Calculated properties

formula, system, functional, remark, result
"HfO₂(001) (monoclinic, hydroxylated, bridging OH at 7.6 nm⁻²)", "N atom (bonded to 2 H and C, and to Hf of the surface; donating an H bond to O) of intact adsorbed aniline, coverage 0.95 per nm²", r²SCAN ΔSCF on r²SCAN+rVV10 geometries, "its lab check passed, but had no case like this", "core-level N 1s binding energy (from the vacuum level of the adsorbate-free surface, calibrated to one measured line) 404.96 eV"
low-cristobalite SiO₂ (101) facet terminated by single silanols at 4.9/nm², "N atom (in C6H18N3O3Zr; bonded to 2 C and Zr; one of 3 alike) of the adsorbed product of the step O-Zr(NMe2)3* + O3 → O-Zr(NMe2)2(NMeCH2-OOOH)* (earlier: Zr(NMe2)4 binds at O-H and loses NMe2 as HNMe2), coverage 0.61 per nm²", PBEsol ΔSCF on r²SCAN+rVV10 geometries, "its lab check passed, but had no case like this; the product may have lower forms", "core-level N 1s binding energy (from the vacuum level of the adsorbate-free surface, calibrated to one measured line) 403.49 eV"
bare (10-10) β-Si₃N₄, "surface N atom (bonded to 2 Si, and to Si of the adsorbate; level with the adsorbate-free surface's top heavy atom) beside reacted SiH2Cl2 (split into ClH2Si (on N) and Cl (on Si)), coverage 0.76 per nm²", PBEsol ΔSCF on r²SCAN+rVV10 geometries, "its lab check passed, but had no case like this; other products may be lower", "core-level N 1s binding energy (from the vacuum level of the adsorbate-free surface, calibrated to one measured line) 403.30 eV; core-level N 1s binding-energy shift (relative to the substrate's own line) -0.36 eV"
pristine GaN(10-10), "surface N atom (bonded to 3 Ga, and to Al of the adsorbate; level with the adsorbate-free surface's top heavy atom) beside reacted AlMe2(OiPr) (split into C4H10AlO (on Ga and N) and CH3 (on Ga)), coverage 1.01 per nm²", PBEsol ΔSCF on r²SCAN+rVV10 geometries, "its lab check passed, but had no case like this; other products may be lower", "core-level N 1s binding energy (from the vacuum level of the adsorbate-free surface, calibrated to one measured line) 401.79 eV; core-level N 1s binding-energy shift (relative to the substrate's own line) -0.29 eV"
pristine AlN(10-10), "N atom (in C2H6N; bonded to 2 C, and to Al of the surface) of reacted HfCp(NMe2)3 (split into C9H17HfN2 (on Al and N) and C2H6N (on Al)), coverage 0.59 per nm²", HSE06 ΔSCF on r²SCAN+rVV10 geometries, "its lab check passed, but had no case like this; other products may be lower", "core-level N 1s binding energy (from the vacuum level of the adsorbate-free surface, calibrated to one measured line) 402.25 eV; core-level N 1s binding-energy shift (relative to the substrate's own line) 1.13 eV"
pristine anatase TiO₂(101), "N atom (bonded to H, N and C; donating an H bond to O) of intact adsorbed benzotriazole, coverage 0.86 per nm²", HSE06 ΔSCF on r²SCAN+rVV10 geometries, "its lab check passed, but had no case like this", "core-level N 1s binding energy (from the vacuum level of the adsorbate-free surface, calibrated to one measured line) 406.36 eV"